Relaxed structures from a DFT study of an O vacancy near the interface of HfO2/SiO2 on Si(001) (model 2)

They can include metastable forms and reference structures, such as a clean host or a free molecule. Learned potentials proposed many of the starting structures, and made any amorphous part.

A periodic cell (H4Hf33O129Si122, charge +2), relaxed in r2SCAN:
288
Lattice="10.8885 0 0 0 10.8885 0 -0.2638 -0.329 39.0348" pbc="T T T"
O 2.648 8.089 0.218
O 7.839 8.073 0.17
O 2.519 2.71 0.346
Si 8.909 9.263 0.54
Si 7.191 1.677 0.622
Si 1.537 6.946 0.625
Si 8.821 3.496 0.726
Si 6.716 6.987 0.674
Si 3.715 9.253 0.711
Si 1.393 1.604 0.77
Si 3.601 3.809 0.891
Si 10.66 8.099 1.724
Si 5.334 2.587 1.867
Si 7.889 5.316 1.891
Si 10.618 2.655 2.026
Si 2.515 10.814 1.966
Si 7.978 10.835 2.03
Si 2.477 5.396 2.145
Si 5.243 8.124 2.079
Si 9.342 6.706 3.187
Si 1.11 9.417 3.243
Si 3.95 1.257 3.29
Si 6.58 3.984 3.321
Si 9.393 1.213 3.405
Si 1.071 4.031 3.409
Si 3.923 6.715 3.421
Si 6.592 9.508 3.396
Si 2.551 2.636 4.642
Si 8.007 8.071 4.622
Si 7.983 2.625 4.668
Si 5.263 5.32 4.732
Si 10.632 5.409 4.711
Si 2.501 8.096 4.659
Si 10.738 10.741 4.722
Si 5.232 10.826 4.75
Si 1.229 1.245 6.024
Si 1.173 6.727 6.037
Si 6.659 6.702 6.02
Si 6.636 1.285 6.06
Si 3.893 3.97 6.067
Si 9.323 3.987 6.051
Si 3.87 9.426 6.053
Si 9.355 9.395 6.053
Si 5.292 2.634 7.423
Si 10.739 2.615 7.362
Si 7.988 5.347 7.412
Si 2.537 5.357 7.397
Si 5.27 8.05 7.372
Si 10.73 8.061 7.42
Si 2.551 10.788 7.425
Si 7.995 10.784 7.393
Si 3.947 1.245 8.749
Si 9.382 1.256 8.737
Si 1.201 3.969 8.745
Si 6.645 9.393 8.737
Si 6.655 3.994 8.795
Si 3.922 6.699 8.766
Si 9.381 6.681 8.754
Si 1.199 9.417 8.787
Si 2.599 2.618 10.079
Si 8.076 2.644 10.126
Si 5.285 5.345 10.141
Si 10.722 5.311 10.111
Si 8.03 8.041 10.097
Si 5.302 10.76 10.089
Si 10.698 10.759 10.117
Si 2.58 8.066 10.151
Si 1.219 1.246 11.381
Si 6.712 1.22 11.393
Si 3.958 3.94 11.483
Si 1.183 6.665 11.458
Si 6.705 6.681 11.475
Si 3.974 9.432 11.505
Si 9.354 9.382 11.505
Si 9.429 3.988 11.567
Si 2.545 -0.064 12.775
Si 8.004 -0.1 12.835
Si 5.398 2.546 12.765
Si -0.009 2.586 12.834
Si 2.557 5.309 12.792
Si 5.419 8.09 12.825
Si 8.005 5.332 12.928
Si 10.706 7.991 12.857
Si 4.028 6.657 14.017
Si 9.473 1.214 14.114
Si 3.941 1.295 14.108
Si 1.233 9.391 14.106
Si 6.694 3.844 14.254
Si 1.351 3.905 14.283
Si 6.655 9.507 14.311
Si 9.327 6.713 14.351
Si 4.936 4.954 15.321
Si 2.849 8.187 15.279
Si 10.499 4.965 15.425
Si 8.355 2.675 15.54
Si 3.39 3.155 15.464
Si 4.876 10.562 15.519
Si 10.628 10.571 15.45
Si 8.28 8.475 15.672
O 9.385 3.882 15.931
O 3.862 9.324 15.894
O 9.499 9.51 16.039
O 2.242 7.314 16.514
H 0.378 0.323 16.635
H 5.23 5.34 16.733
O 0.309 5.404 16.823
O 5.103 0.392 16.986
O 8.064 1.881 16.953
O 3.848 2.732 17.033
O 7.607 8.277 17.195
Si 1.271 6.487 17.459
Si 4.691 1.668 17.903
O 0.272 7.597 18.104
Si 7.641 1.419 18.436
O 2.191 5.62 18.491
O 7.662 10.662 18.532
O 6.12 2.007 18.648
Si 7.671 9.06 18.601
O 3.638 1.409 19.149
O 4.121 7.294 19.07
O 4.248 9.856 19.409
Si 10.526 7.909 19.524
O 8.959 8.465 19.469
O 8.68 1.957 19.575
Si 3.186 6.095 19.65
O 6.482 8.498 19.598
Si 4.886 8.455 19.88
Si 3.744 0.252 20.228
O 4.195 4.99 20.245
O 10.172 6.517 20.328
O 0.635 8.803 20.369
O 6.762 5.785 20.605
O 10.551 3.591 20.69
Si 9.722 2.183 20.807
O 2.182 6.579 20.85
O -0.092 0.922 20.899
O 2.361 10.685 21.003
Si 5.49 5.015 21.212
Hf 8.287 6.852 21.241
O 4.38 8.303 21.436
O 4.71 0.622 21.464
O 5.769 3.493 21.665
Hf 2.12 8.434 21.666
Hf 0.161 5.186 21.773
Si 1.08 0.43 21.888
O 7.115 10.482 21.916
O 8.93 2.128 22.243
O 9.172 8.704 22.269
O 9.148 5.638 22.418
O 6.887 7.879 22.54
Si 5.734 0.177 22.586
O 1.585 1.603 22.847
O 5.162 5.654 22.757
Si 7.73 9.26 22.782
O 0.82 9.942 22.765
O 0.71 7.223 22.875
O 2.043 4.883 23.002
O 10.712 3.899 23.332
O 3.038 8.062 23.495
O 6.051 1.429 23.582
Hf 5.517 3.542 23.59
Hf 5.041 7.639 23.58
O 5.373 9.91 23.714
Hf 10.514 8.636 23.869
Hf 9.119 2.95 24.003
Hf 1.593 3.149 24.088
O 3.725 2.963 24.288
O 7.321 3.807 24.347
O 7.96 9.718 24.334
Hf 2.15 6.399 24.352
O 9.111 7.38 24.808
O -0.154 2.127 25.234
O 3.978 6.457 25.182
Hf 6.583 0.235 25.348
O 6.301 7.457 25.257
O 8.229 1.622 25.431
O 0.922 5.033 25.38
O 0.816 7.592 25.453
O 10.703 9.937 25.455
O 5.385 4.335 25.897
O 9.22 4.222 25.97
Hf 10.181 6.056 25.96
O 2.018 3.012 26.109
O 5.805 1.862 26.244
Hf 7.92 8.4 26.221
Hf 9.785 0.612 26.412
Hf 3.973 2.795 26.373
Hf 7.249 3.4 26.506
O 5.567 9.944 26.544
Hf 5.412 6.255 26.727
O 8.127 10.34 26.748
Hf 0.277 3.437 27.045
Hf 0.783 8.955 27.105
O 9.691 7.68 27.218
O 3.333 1.075 27.323
O 2.769 8.913 27.257
O 7.006 5.078 27.618
O 9.824 2.085 27.819
O -0.102 5.33 27.794
O 6.848 7.63 27.752
Hf 4.217 10.206 27.948
O 0.06 -0.234 27.977
O 3.942 3.595 28.248
O 4.053 6.314 28.233
O 7.322 2.63 28.46
O 1.222 2.537 28.582
O 0.973 7.724 28.718
Hf 3.11 1.983 29.219
Hf 10.137 6.791 29.215
O 4.83 0.768 29.326
O 4.829 8.658 29.277
Hf 2.919 7.835 29.354
O 2.668 10.021 29.528
Hf -0.184 1.247 29.594
Hf 7.284 4.362 29.58
O 8.893 8.306 29.594
Hf 6.727 8.028 29.738
O 9.146 5.041 29.804
Hf 4.255 4.936 29.917
Hf 6.71 1.157 29.954
O 6.141 6.006 30.008
O 6.991 10.018 30.14
O 8.801 0.867 30.169
O 5.655 3.296 30.295
O 1.783 1.284 30.646
O 2.898 3.533 30.614
O 2.874 6.177 30.559
O -0.066 10.361 30.857
O -0.192 2.858 31.144
O -0.184 6.396 31.117
Hf 8.852 9.877 31.146
O 1.976 8.274 31.238
Hf 1.939 10.203 31.338
O 7.836 3.872 31.65
Hf 9.797 4.602 31.692
O 7.863 8.034 31.686
O 6.469 1.294 31.864
Hf 1.725 2.885 32.05
O 4.798 4.832 32.166
Hf 1.595 6.621 32.333
Hf 5.999 3.096 32.416
O 0.961 4.658 32.523
O 3.714 10.352 32.453
O 3.873 2.211 32.725
O 5.825 7.163 32.712
O 1.65 0.811 33.119
Si 7.394 7.357 33.054
O 8.766 10.232 33.125
Si 4.748 6.061 33.244
Si 3.532 0.761 33.313
O 8.387 5.989 33.331
O 3.262 6.595 33.397
O 0.463 7.536 33.666
O 1.344 2.825 34.415
O 6.324 3.201 34.361
O 7.646 8.232 34.368
O 9.985 4.277 34.473
O 5.418 5.636 34.637
Si 8.55 9.582 34.604
Si 1.645 1.225 34.739
Si 8.924 5.504 34.846
O 3.225 0.836 34.926
Si -0.041 7.788 35.175
O 10.011 9.172 35.221
Si 0.446 3.874 35.361
Si 6.21 4.438 35.377
O 9.767 6.624 35.599
O 7.714 4.972 35.729
O 1.352 5.13 35.681
O 0.609 0.643 35.761
O 7.747 10.399 35.755
O 1.219 7.67 36.195
O 0.108 3.009 36.672
O 5.367 4.206 36.709
Si 1.806 6.262 36.792
O 3.423 6.183 36.862
O 9.186 1.197 36.976
Si -0.136 1.427 37.018
Si 8.114 0.01 37.267
Si 4.547 5.273 37.632
O 6.887 0.682 38.097
O 8.847 9.728 38.13
O 1.037 5.913 38.174
O 0.526 0.838 38.333
H 8.978 3.546 38.384
O 5.632 6.213 38.353
H 4.087 9.489 38.525
O 3.744 4.314 38.604

A periodic cell (H4Hf33O129Si122, charge +1, net moment 1 μB), relaxed in r2SCAN:
288
Lattice="10.8885 0 0 0 10.8885 0 -0.2638 -0.329 39.0348" pbc="T T T"
O 8.009 8.036 0.181
O 2.785 8.085 0.28
O 2.736 2.607 0.353
Si 7.495 1.7 0.604
Si 1.687 6.921 0.639
Si 9.095 9.212 0.551
Si 9.082 3.506 0.729
Si 6.892 6.946 0.687
Si 1.66 1.448 0.766
Si 3.791 3.76 0.824
Si 3.89 9.213 0.75
Si 5.548 2.562 1.809
Si 10.828 8.066 1.759
Si 8.092 5.292 1.895
Si 10.849 2.564 1.971
Si 8.158 10.804 2.015
Si 2.663 5.342 2.105
Si 5.424 8.078 2.096
Si 2.745 10.756 2.066
Si 9.513 6.679 3.21
Si 4.176 1.251 3.3
Si 6.762 3.95 3.3
Si 1.278 9.374 3.277
Si 9.579 1.179 3.384
Si 1.262 3.969 3.371
Si 4.082 6.664 3.413
Si 6.763 9.486 3.392
Si 2.732 2.602 4.636
Si 8.165 8.044 4.628
Si 8.154 2.585 4.65
Si 5.428 5.276 4.72
Si 10.807 5.345 4.687
Si 2.66 8.039 4.669
Si 0.007 10.71 4.732
Si 5.411 10.796 4.761
Si 1.385 1.222 6.017
Si 9.476 3.954 6.039
Si 1.318 6.677 6.036
Si 6.801 6.675 6.012
Si 4.019 9.397 6.045
Si 6.803 1.259 6.063
Si 4.049 3.942 6.067
Si 9.501 9.369 6.06
Si -0.009 2.581 7.356
Si 5.434 2.598 7.421
Si 2.676 5.317 7.397
Si 8.126 5.314 7.399
Si -0.025 8.016 7.415
Si 5.404 8.017 7.367
Si 2.688 10.753 7.419
Si 8.136 10.752 7.401
Si 4.07 1.217 8.747
Si 9.511 1.233 8.736
Si 1.323 3.942 8.743
Si 6.764 9.368 8.735
Si 6.78 3.972 8.787
Si 4.041 6.676 8.763
Si 9.495 6.654 8.755
Si 1.32 9.387 8.776
Si 2.707 2.585 10.076
Si 8.187 2.617 10.119
Si -0.058 5.28 10.108
Si 5.393 5.317 10.133
Si 2.686 8.037 10.146
Si 8.129 8.01 10.099
Si 5.41 10.726 10.09
Si 10.808 10.723 10.11
Si 1.311 1.218 11.374
Si 6.811 1.2 11.384
Si 4.053 3.922 11.475
Si 1.275 6.648 11.454
Si 6.782 6.666 11.479
Si 4.064 9.406 11.504
Si 9.446 9.361 11.502
Si 9.521 3.967 11.562
Si 2.623 -0.095 12.768
Si 0.065 2.55 12.824
Si 5.479 2.518 12.752
Si 2.642 5.29 12.784
Si 5.48 8.062 12.845
Si 8.085 10.764 12.832
Si 8.081 5.313 12.914
Si 10.781 7.964 12.856
Si 9.537 1.196 14.121
Si 4.005 1.28 14.091
Si 4.073 6.641 14.054
Si 1.295 9.376 14.102
Si 6.757 3.831 14.232
Si 1.404 3.892 14.254
Si 9.372 6.707 14.345
Si 6.709 9.506 14.308
Si 4.998 4.922 15.317
Si 2.876 8.172 15.317
Si 3.424 3.146 15.429
Si 10.541 4.949 15.39
Si 8.394 2.662 15.53
Si 10.683 10.548 15.455
Si 4.914 10.555 15.522
Si 8.312 8.475 15.681
O 9.44 3.858 15.912
O 3.918 9.303 15.89
O 9.547 9.492 16.037
H 0.44 0.29 16.641
O 2.211 7.384 16.58
H 5.299 5.28 16.735
O 0.358 5.401 16.77
O 8.042 1.893 16.936
O 5.09 0.392 16.99
O 3.824 2.725 17.003
O 7.592 8.307 17.181
Si 1.219 6.519 17.48
Si 4.655 1.671 17.896
O 0.136 7.565 18.095
Si 7.6 1.445 18.425
O 2.091 5.652 18.544
O 7.617 10.69 18.515
O 6.08 2.037 18.626
Si 7.59 9.086 18.599
O 3.575 1.432 19.117
O 4.012 7.308 19.092
O 4.099 9.872 19.387
Si 10.422 7.919 19.527
O 8.858 8.485 19.479
O 6.354 8.552 19.545
O 8.621 2.011 19.555
Si 3.075 6.13 19.71
Si 4.767 8.491 19.877
Si 3.63 0.278 20.21
O 4.086 5.019 20.277
O 0.554 8.824 20.329
O 10.069 6.548 20.361
O 6.66 5.831 20.619
O 10.467 3.658 20.689
Si 9.641 2.251 20.808
O 10.706 0.985 20.887
O 2.063 6.611 20.904
O 2.249 -0.144 21
Si 5.394 5.054 21.232
Hf 8.195 6.875 21.293
O 4.618 0.649 21.421
O 4.257 8.35 21.434
O 5.67 3.531 21.67
Hf 1.983 8.489 21.705
Hf 0.075 5.237 21.812
Si 0.97 0.484 21.895
O 7.018 10.509 21.859
O 8.823 2.187 22.225
O 9.071 8.719 22.271
Si 5.645 0.207 22.544
O 9.049 5.663 22.47
O 6.772 7.918 22.532
O 0.69 9.987 22.741
O 5.047 5.693 22.762
Si 7.627 9.299 22.753
O 1.463 1.647 22.865
O 0.564 7.308 22.943
O 1.916 4.964 23.062
O 10.612 3.915 23.312
O 5.949 1.462 23.534
O 2.903 8.124 23.522
Hf 5.377 3.553 23.598
Hf 4.901 7.67 23.567
O 5.283 9.937 23.661
Hf 8.999 3.009 23.992
Hf 10.369 8.737 23.954
Hf 1.468 3.196 24.113
O 3.582 2.94 24.26
O 7.196 3.852 24.325
O 7.884 9.79 24.284
Hf 1.957 6.477 24.425
O 8.982 7.51 24.878
O 10.603 2.21 25.237
O 3.799 6.475 25.175
O 6.129 7.445 25.226
Hf 6.483 0.262 25.306
O 8.119 1.681 25.407
O 0.73 5.106 25.409
O -0.132 10.097 25.443
O 0.649 7.703 25.59
O 5.229 4.347 25.82
O 9.071 4.305 25.972
O 1.881 3.067 26.125
Hf 9.981 6.159 26.053
O 5.696 1.901 26.174
Hf 3.839 2.776 26.346
Hf 7.633 8.422 26.274
Hf 9.671 0.658 26.411
Hf 7.095 3.433 26.449
O 5.454 9.999 26.466
Hf 5.188 6.268 26.718
O 8.062 10.347 26.68
Hf 0.098 3.515 27.025
Hf 1.02 9.249 27.091
O 2.938 8.911 27.24
O 3.314 1.062 27.333
O 9.081 7.46 27.386
O 6.809 5.098 27.563
O 9.604 2.15 27.823
O 10.677 5.386 27.85
O 6.435 7.721 27.761
O -0.026 -0.104 27.955
O 3.798 3.666 28.165
O 3.839 6.342 28.223
Hf 4.37 10.253 28.174
O 7.09 2.594 28.442
O 0.992 2.58 28.543
O 0.737 7.897 28.534
O 6.401 10.273 29.051
Hf 2.888 2.091 29.151
Hf 9.962 6.862 29.227
Hf 2.686 7.872 29.34
O 2.43 10.022 29.366
O 4.525 0.952 29.541
Hf 7.107 4.423 29.516
Hf 10.533 1.318 29.604
O 4.535 8.627 29.557
O 8.903 5.19 29.787
Hf 6.446 8.146 29.753
Hf 6.498 1.204 29.86
Hf 4.073 4.986 29.866
O 6.017 6.098 29.96
O 8.629 8.257 30.021
O 5.451 3.376 30.234
O 8.5 0.738 30.3
O 2.661 3.64 30.518
O 1.631 1.313 30.556
O 2.761 6.247 30.582
O -0.161 10.419 30.751
O -0.151 6.317 30.99
O 10.545 2.753 31.136
O 1.79 8.319 31.241
Hf 8.885 9.931 31.291
Hf 1.875 10.274 31.312
O 7.684 3.622 31.412
Hf 9.745 4.565 31.607
O 6.869 9.285 31.578
O 3.766 10.476 31.953
O 5.891 1.178 32.126
Hf 1.661 2.798 32.076
O 4.804 5.021 32.104
Hf 5.862 3.278 32.312
Hf 1.518 6.558 32.307
O 3.76 2.355 32.415
O 0.852 4.576 32.538
O 5.333 7.58 32.529
Si 4.344 0.845 32.739
O 1.466 0.712 33.005
Si 6.199 8.864 33.033
Si 4.681 6.236 33.2
O 9.002 10.244 33.232
O 8.988 5.202 33.289
O 3.131 6.457 33.489
O 0.405 7.536 33.597
O 7.382 8.48 34.102
O 6.195 3.369 34.219
O 3.753 0.703 34.309
O 1.769 2.674 34.428
O 5.654 5.912 34.447
Si 2.151 1.02 34.455
Si 8.561 9.517 34.624
Si 9.244 5.021 34.87
O 10.265 3.752 35.048
Si -0.046 7.58 35.134
Si 6.295 4.624 35.216
O 9.869 8.86 35.315
O 9.946 6.297 35.54
Si 0.894 3.555 35.566
O 7.841 4.819 35.637
O 1.414 0.373 35.731
O 1.65 4.934 35.806
O 7.899 10.407 35.809
O 1.263 7.539 36.108
O 5.403 4.407 36.519
O 9.832 0.868 36.795
Si 1.914 6.21 36.79
O 0.877 2.621 36.877
Si 0.533 1.034 36.959
O 3.527 6.312 36.965
Si 8.535 -0.014 37.235
Si 4.654 5.324 37.607
O 7.405 0.822 38.059
O 1.148 5.918 38.197
O 9.095 9.653 38.157
O 0.976 0.421 38.371
H 9.208 3.509 38.364
O 5.773 6.17 38.4
O 3.91 4.244 38.516
H 4.242 9.469 38.565

A periodic cell (H4Hf33O129Si122, charge +1, net moment 1 μB), relaxed in r2SCAN:
288
Lattice="10.8885 0 0 0 10.8885 0 -0.2638 -0.329 39.0348" pbc="T T T"
O 7.999 8.036 0.178
O 2.792 8.092 0.286
O 2.724 2.603 0.373
Si 9.081 9.222 0.526
Si 7.484 1.706 0.583
Si 1.682 6.938 0.642
Si 9.074 3.511 0.721
Si 6.881 6.952 0.69
Si 1.646 1.447 0.789
Si 3.891 9.223 0.758
Si 3.762 3.767 0.852
Si 10.818 8.082 1.749
Si 5.542 2.572 1.8
Si 8.085 5.296 1.892
Si 10.835 2.573 1.977
Si 8.149 10.813 1.998
Si 2.638 5.353 2.123
Si 5.419 8.084 2.103
Si 2.741 10.758 2.079
Si 9.507 6.689 3.201
Si 4.173 1.262 3.299
Si 6.755 3.955 3.296
Si 1.268 9.378 3.279
Si 9.565 1.183 3.38
Si 1.243 3.976 3.382
Si 4.073 6.671 3.416
Si 6.761 9.496 3.388
Si 2.725 2.61 4.635
Si 8.145 2.59 4.647
Si 8.161 8.052 4.623
Si 5.422 5.281 4.716
Si 10.792 5.356 4.691
Si 2.651 8.045 4.67
Si -0.003 10.717 4.728
Si 5.408 10.805 4.758
Si 1.379 1.227 6.013
Si 9.465 3.959 6.037
Si 1.312 6.681 6.035
Si 6.797 6.681 6.006
Si 4.014 9.404 6.04
Si 6.797 1.264 6.062
Si 4.044 3.947 6.064
Si 9.497 9.374 6.057
Si -0.014 2.587 7.351
Si 5.429 2.603 7.418
Si 2.672 5.322 7.394
Si 8.118 5.32 7.395
Si -0.029 8.022 7.412
Si 5.399 8.022 7.361
Si 2.683 10.759 7.414
Si 8.132 10.756 7.397
Si 4.067 1.221 8.741
Si 9.508 1.237 8.731
Si 1.32 3.946 8.738
Si 9.493 6.657 8.749
Si 6.761 9.371 8.729
Si 6.776 3.976 8.784
Si 4.038 6.68 8.757
Si 1.318 9.392 8.772
Si 2.704 2.589 10.069
Si 8.185 2.62 10.113
Si -0.06 5.283 10.102
Si 5.391 5.322 10.127
Si 2.685 8.041 10.14
Si 8.129 8.014 10.09
Si 5.408 10.73 10.083
Si 10.807 10.728 10.104
Si 1.311 1.222 11.367
Si 6.81 1.203 11.377
Si 1.275 6.65 11.447
Si 4.051 3.924 11.467
Si 6.786 6.667 11.469
Si 4.064 9.409 11.497
Si 9.446 9.363 11.493
Si 9.521 3.968 11.556
Si 5.479 2.522 12.744
Si 2.624 -0.09 12.76
Si 0.066 2.552 12.819
Si 2.642 5.291 12.776
Si 10.782 7.967 12.846
Si 5.486 8.065 12.831
Si 8.086 10.767 12.822
Si 8.081 5.313 12.906
Si 4.082 6.64 14.034
Si 9.539 1.195 14.114
Si 4.007 1.283 14.083
Si 1.296 9.379 14.091
Si 6.758 3.832 14.226
Si 1.408 3.893 14.249
Si 9.377 6.705 14.334
Si 6.713 9.506 14.297
Si 4.999 4.926 15.31
Si 2.886 8.173 15.289
Si 3.428 3.146 15.426
Si 10.542 4.946 15.384
Si 10.685 10.546 15.448
Si 8.395 2.66 15.521
Si 4.919 10.555 15.509
Si 8.317 8.47 15.665
O 9.44 3.857 15.903
O 3.921 9.304 15.876
O 9.55 9.488 16.03
O 2.227 7.365 16.54
H 0.44 0.287 16.635
H 5.3 5.289 16.726
O 0.354 5.395 16.769
O 8.047 1.892 16.93
O 5.096 0.389 16.977
O 3.829 2.723 17
O 7.597 8.293 17.166
Si 1.247 6.504 17.453
Si 4.66 1.664 17.888
O 0.187 7.565 18.081
Si 7.603 1.433 18.414
O 2.146 5.632 18.489
O 7.624 10.677 18.494
O 6.085 2.025 18.621
Si 7.613 9.075 18.579
O 3.585 1.417 19.111
O 4.07 7.294 19.06
O 4.142 9.864 19.377
Si 10.449 7.903 19.505
O 8.887 8.473 19.451
O 8.62 1.981 19.555
O 6.398 8.537 19.552
Si 3.124 6.112 19.659
Si 4.804 8.478 19.863
Si 3.648 0.262 20.201
O 4.117 4.994 20.246
O 10.082 6.526 20.321
O 0.558 8.814 20.323
O 6.67 5.816 20.6
O 10.467 3.612 20.689
Si 9.639 2.206 20.809
O 2.111 6.607 20.839
O 10.704 0.939 20.881
O 2.26 -0.174 20.973
Si 5.409 5.035 21.22
Hf 8.195 6.882 21.242
O 4.611 0.638 21.432
O 4.288 8.339 21.415
O 5.688 3.515 21.669
Hf 2.021 8.459 21.657
Hf 0.057 5.207 21.789
Si 0.981 0.446 21.876
O 6.999 10.499 21.895
O 8.83 2.141 22.229
O 9.058 8.733 22.253
O 9.042 5.669 22.418
O 6.777 7.898 22.524
Si 5.621 0.194 22.569
O 5.056 5.678 22.749
O 0.72 9.953 22.737
O 1.474 1.618 22.838
Si 7.613 9.282 22.771
O 0.6 7.252 22.852
O 1.907 4.913 22.995
O 10.58 3.915 23.328
O 2.924 8.087 23.477
O 5.922 1.447 23.56
Hf 5.384 3.552 23.594
Hf 4.926 7.66 23.573
O 5.248 9.927 23.689
Hf 10.394 8.659 23.868
Hf 8.99 2.958 24.005
Hf 1.458 3.167 24.08
O 3.577 2.999 24.265
O 7.194 3.822 24.328
O 7.827 9.744 24.318
Hf 2.015 6.434 24.353
O 8.989 7.401 24.785
O 10.585 2.134 25.222
O 3.843 6.49 25.166
O 6.163 7.491 25.24
Hf 6.429 0.252 25.349
O 8.074 1.65 25.433
O 0.79 5.073 25.379
O 0.676 7.627 25.439
O 10.559 9.972 25.425
O 5.248 4.38 25.848
O 9.079 4.249 25.935
Hf 10.041 6.08 25.964
O 1.861 3.025 26.081
O 5.642 1.913 26.179
Hf 7.792 8.417 26.206
Hf 9.633 0.629 26.416
Hf 3.817 2.851 26.364
Hf 7.095 3.418 26.472
O 5.378 10.019 26.544
Hf 5.26 6.299 26.725
O 7.971 10.354 26.729
Hf 0.124 3.449 27.044
Hf 0.672 9.013 27.095
O 9.52 7.701 27.217
O 2.634 9.016 27.189
O 3.205 1.174 27.358
O 6.857 5.105 27.565
O 6.703 7.675 27.727
O 9.649 2.122 27.818
O 10.601 5.331 27.8
O -0.104 -0.202 27.942
Hf 4.045 10.296 27.979
O 3.775 3.719 28.186
O 3.886 6.399 28.212
O 7.09 2.624 28.458
O 1.076 2.568 28.555
O 0.84 7.741 28.664
Hf 9.98 6.82 29.207
Hf 2.992 2.118 29.251
O 4.666 8.739 29.264
O 4.707 0.871 29.352
Hf 2.735 7.953 29.404
Hf 7.077 4.417 29.528
O 2.464 10.037 29.485
Hf 10.563 1.304 29.627
Hf 6.53 8.135 29.717
O 8.75 8.316 29.71
O 8.859 5.195 29.823
Hf 4.067 5.037 29.874
Hf 6.552 1.294 30.039
O 5.972 6.081 29.972
O 6.849 10.184 30.002
O 8.618 0.973 30.277
O 5.378 3.357 30.266
O 1.673 1.326 30.595
O 2.633 3.7 30.55
O 2.827 6.325 30.632
O 10.661 10.416 30.766
O -0.158 6.286 30.98
O 10.587 2.781 31.139
Hf 8.708 9.943 31.12
O 1.812 8.342 31.3
O 7.617 3.547 31.396
Hf 1.8 10.295 31.396
Hf 9.732 4.552 31.623
O 7.335 8.341 31.678
O 3.721 10.526 31.973
Hf 1.635 2.836 32.106
O 5.862 1.207 32.174
O 4.764 5.048 32.188
Hf 1.477 6.569 32.311
O 3.743 2.392 32.43
Hf 5.81 3.329 32.379
O 0.802 4.59 32.582
Si 4.305 0.876 32.764
O 5.231 7.613 32.865
Si 6.874 7.573 33.034
O 1.426 0.743 33.053
O 8.788 10.198 33.11
O 8.971 5.12 33.321
Si 4.553 6.209 33.345
O 2.996 6.367 33.584
O 0.364 7.545 33.577
O 3.732 0.745 34.335
O 6.19 3.326 34.281
O 7.474 8.317 34.34
Si 2.128 1.05 34.495
O 1.738 2.7 34.467
O 5.493 5.814 34.61
Si 8.549 9.531 34.579
Si 9.214 5.046 34.915
Si -0.066 7.638 35.119
O 10.233 3.791 35.154
O 9.943 8.992 35.245
Si 6.258 4.557 35.313
O 9.878 6.38 35.517
Si 0.873 3.573 35.62
O 7.803 4.848 35.673
O 1.411 0.388 35.77
O 1.633 4.949 35.831
O 7.908 10.454 35.758
O 1.246 7.555 36.089
O 5.412 4.311 36.644
O 9.82 0.895 36.817
Si 1.908 6.237 36.786
O 0.879 2.629 36.923
O 3.528 6.309 36.948
Si 0.52 1.044 36.993
Si 8.517 -0.003 37.203
Si 4.628 5.319 37.636
O 7.385 0.825 38.039
O 9.062 9.649 38.121
O 1.139 5.956 38.194
O 0.954 0.414 38.401
H 9.208 3.524 38.361
O 5.747 6.179 38.413
O 3.827 4.298 38.56
H 4.245 9.484 38.575
